Benchmark for U (Cmcm)

### Density
| source | value | notes |
|---|---|---|
| DFT-r2SCAN | 20.17 g/cm³ | calculated |
| expt. | 18.95 g/cm³ | orthorhombic, 293 K |
| expt. | 19.07 g/cm³ | orthorhombic (α) |
| expt. | 19.05 g/cm³ | α, orthorhombic, 295 K |
| expt. | 19 g/cm³ | orthorhombic C, 298 K |

### Poisson's ratio
| source | value | notes |
|---|---|---|
| DFT-r2SCAN | 0.199 | calculated |
| MACE-MPA-0 (machine-learned potential) | 0.345 | calculated |
| PBEsol+SOC | 0.193 | calculated |
| BEEF-vdW | 0.178 | calculated |
| DFT-PBEsol | 0.202 | calculated |
| expt. | 0.2 | α, polycrystal, 298 K, hot rolled |